DFT results

Task: estimate the HISS result for an As dangling bond backed by two Ga and one As, near the Al2O3/As-terminated GaAs(001) interface (1.2 Å into the GaAs from interface 1, the upper As-terminated (001) face of GaAs against Al2O3, total charge 0, reaction: As• + HF → As-F + H) (remark: one path at one site in one model; the dangling bond's spin starts on another atom; the released atom ends up bonded, not free; an end point may not be fully relaxed; the path dips below its end; not checked against measurements).
Answer: energy of the reaction-path end point relative to the neutral dangling bond and HF at infinite separation 0.77 eV

Q: What does HSE06 give for a Si DB (back bonds: 2 Ge, 1 O) near the HfO2/SiO2/Si0.75Ge0.25(001) interface (Si0.75Ge0.25 pseudomorphic to Si) (0.4 Å into the Si0.75Ge0.25 from interface 4, the lower (001) face of Si0.75Ge0.25 against SiO2, total charge 0, reaction: Si• + HF → Si-F + H) (remark: one path at one site in one model; the released atom ends up bonded, not free; an end point may not be fully relaxed; not checked against measurements)?
A: The energy of the reaction-path end point relative to the neutral dangling bond and HF at infinite separation is -1.76 eV.